First-principles data

DFT (r2SCAN) gives BeCN2 [Pnma] a formation energy of -0.55 eV atom⁻¹.

DFT (r2SCAN) gives Ca4ZnSi3 [Imm2] a formation energy of -0.53 eV atom⁻¹.